Simulation summary

As2SeOBr2 (Pm) by rVV10 (remark: without LO-TO splitting) => top optical phonon 545 cm-1
Na$_5$PO$_4$Te (No. 129) by r2SCAN+D4 (remark: without LO-TO splitting) => top optical phonon 1047 cm-1
Zr$_2$HgAl (No. 139) by PET-OMat-S (machine-learned potential) (remark: without LO-TO splitting) => top optical phonon 257 cm-1
C$_7$H$_9$N (No. 15), at 1.5 GPa by PET-MAD-S 1.6+D3(BJ) (machine-learned potential) (remark: without LO-TO splitting) => top optical phonon 3157 cm-1
MnFe$_2$In (No. 123) by DFT (r2SCAN) (remark: without LO-TO splitting) => top optical phonon 266 cm-1
GePbC (I41md) by DFT-LDA (remark: without LO-TO splitting) => top optical phonon 616 cm-1
HgCdSeTe (No. 160), on the lattice of HgZnSeTe by DFT-LDA (remark: without LO-TO splitting) => top optical phonon 219 cm-1
PdCuSn6 (P-1) by PET-OMat-S (machine-learned potential) (remark: without LO-TO splitting) => top optical phonon 169 cm-1